Simulation summary

When YCoZn in No. 38 is calculated with r2SCAN, the Y 4d electron count per atom (filled states) is 2.5, the normalized first moment of the occupied Y 4d projected density of states about E_F is -2.04 eV, the Co 3d electron count per atom (filled states) is 7.9, the normalized first moment of the occupied Co 3d projected density of states about E_F is -1.99 eV, the Zn 3d electron count per atom (filled states) is 9.9 and the normalized first moment of the occupied Zn 3d projected density of states about E_F is -7.18 eV.

When La3GaN in No. 221 is calculated with r²SCAN+rVV10, the Ga 4p electron count per atom (filled states) is 2.3, the normalized first moment of the occupied Ga 4p projected density of states about E_F is -1.08 eV, the N 2p electron count per atom (filled states) is 3.9 and the normalized first moment of the occupied N 2p projected density of states about E_F is -3.07 eV.

We ran r2SCAN on Li2Mg2Rh2InGa in No. 115 and found that its Rh 4d electron count per atom (filled states) is 8.7, its normalized first moment of the occupied Rh 4d projected density of states about E_F is -2.29 eV, its In 5s electron count per atom (filled states) is 1.3, its normalized first moment of the occupied In 5s projected density of states about E_F is -6.26 eV, its In 5p electron count per atom (filled states) is 2.8 and its normalized first moment of the occupied In 5p projected density of states about E_F is -2.83 eV.

When MgAg14In in Amm2 is calculated with r2SCAN, the Ag 4d electron count per atom (filled states) is 9.9, the normalized first moment of the occupied Ag 4d projected density of states about E_F is -4.87 eV, the In 5s electron count per atom (filled states) is 1.5, the normalized first moment of the occupied In 5s projected density of states about E_F is -6.09 eV, the In 5p electron count per atom (filled states) is 2.9 and the normalized first moment of the occupied In 5p projected density of states about E_F is -3.24 eV.

We ran r²SCAN+rVV10 on cupric telluride in No. 129 and found that its Cu 3d electron count per atom (filled states) is 9.7, its normalized first moment of the occupied Cu 3d projected density of states about E_F is -2.99 eV, its Te 5s electron count per atom (filled states) is 1.9, its normalized first moment of the occupied Te 5s projected density of states about E_F is -11.33 eV, its Te 5p electron count per atom (filled states) is 4.4 and its normalized first moment of the occupied Te 5p projected density of states about E_F is -3.00 eV.

When La4N2Te3 in No. 62 is calculated with r²SCAN+rVV10, the La 5d electron count per atom (filled states) is 1.7, the DOS-weighted average of E − E_VBM over occupied La 5d states is -2.73 eV, the La 4f electron count per atom (filled states) is 0.2, the DOS-weighted average of E − E_VBM over occupied La 4f states is -1.81 eV, the N 2p electron count per atom (filled states) is 3.8 and the DOS-weighted average of E − E_VBM over occupied N 2p states is -2.15 eV.

When PbCd3(CO3)4 in No. 155 is calculated with r2SCAN, the Pb 6s electron count per atom (filled states) is 1.9, the DOS-weighted average of E − E_VBM over occupied Pb 6s states is -5.41 eV, the Pb 6p electron count per atom (filled states) is 0.8, the DOS-weighted average of E − E_VBM over occupied Pb 6p states is -4.44 eV, the Cd 4d electron count per atom (filled states) is 10 and the DOS-weighted average of E − E_VBM over occupied Cd 4d states is -6.54 eV.

When AgBiVO5 in No. 2 is calculated with r2SCAN, the Ag 4d electron count per atom (filled states) is 9.4, the DOS-weighted average of E − E_VBM over occupied Ag 4d states is -2.91 eV, the Bi 6s electron count per atom (filled states) is 1.7, the DOS-weighted average of E − E_VBM over occupied Bi 6s states is -8.33 eV, the Bi 6p electron count per atom (filled states) is 1.3 and the DOS-weighted average of E − E_VBM over occupied Bi 6p states is -3.80 eV.

When Rb2Pa(PO4)2 in No. 147 is calculated with r2SCAN, the P 3p electron count per atom (filled states) is 1.0, the DOS-weighted average of E − E_VBM over occupied P 3p states is -8.03 eV, the O 2p electron count per atom (filled states) is 4.9 and the DOS-weighted average of E − E_VBM over occupied O 2p states is -5.76 eV.

When Li2SrCaI6 in No. 146 is calculated with r²SCAN+rVV10, the I 5p electron count per atom (filled states) is 5.7 and the DOS-weighted average of E − E_VBM over occupied I 5p states is -1.21 eV.

When In2AlF5 in No. 15 is calculated with r²SCAN+rVV10, the F 2p electron count per atom (filled states) is 5.6 and the DOS-weighted average of E − E_VBM over occupied F 2p states is -5.52 eV.

When double perovskite Ba2LuSbO6 is calculated with r2SCAN, the Sb 5s electron count per atom (filled states) is 0.7, the DOS-weighted average of E − E_VBM over occupied Sb 5s states is -7.39 eV, the Sb 5p electron count per atom (filled states) is 1.1, the DOS-weighted average of E − E_VBM over occupied Sb 5p states is -4.16 eV, the O 2p electron count per atom (filled states) is 5.2 and the DOS-weighted average of E − E_VBM over occupied O 2p states is -1.72 eV.